DFT results

rev-vdW-DF2 gives ZrPtGa [P63/mmc] an atomic volume of 17.3 Å³ per atom.

PBEsol predicts that intermetallic Sc3CoNiPt [I4/mmm, tetragonal] has a bulk elastic modulus of 133 GPa.

HSE12 gives Ac2SeSBr2 [P-4m2, tetragonal] (+1.5% (001) biaxial strain, out-of-plane dimension fixed) a theoretical direct gap Eg,dir of 4.462 eV.

PBEsol gives Mg4SnGeO8 [F-43m, cubic] an atomic volume of 10.7 Å³ per atom.

r2SCAN predicts that Ag2YInI6 [R3] has a direction-averaged optical dielectric constant of 5.260 and a long-wavelength index of refraction (isotropic average) of 2.293.

HSE06 gives 2H-aluminum monophosphide (0.5 GPa) a theoretical direct gap Eg,dir of 3.326 eV. Experimentally, AlP (zincblende, F-43m) at ambient pressure has a smallest direct gap of 3.58 eV (300 K).

PBEsol predicts that CaAuAgSiGe [C2221] has a formation energy of -0.44 eV/atom.

r2SCAN+SOC predicts that nine-layer rhombohedral barium ruthenium trioxide (-1.2% [11-20] uniaxial strain) (remark: doubtful: the average over energy may be far from the value at the Fermi level itself, and can even change the other way) has a density of states N(E) averaged over approximately EF ± 0.4 eV of 0.577 states/eV per atom.

vdW-DF-C09 predicts that rubidium mercury gold sulfide (RbHgAuS2) [Cmme, orthorhombic] (remark: doubtful: it relaxed to a cell whose proportions differ from the given one's by over 8%) has an atomic volume of 25.2 Å³ per atom.

r2SCAN gives Mg2AgGaS4 [I-42m] an average electron effective mass of 0.24 m_e.

r2SCAN predicts that intermetallic CaLa2YRu [P4/mmm, tetragonal] (same cell size and shape as SrLa2YRu) has an average nearest-neighbor distance of 3.049 Å and a mean distance d_avg of the 12 nearest atoms from the Ca site of 3.990 Å.

RS-DDH+SOC gives LaAgMo2O8 (silver lanthanum double molybdate) [I-4, tetragonal] a theoretical direct gap Eg,dir of 4.470 eV.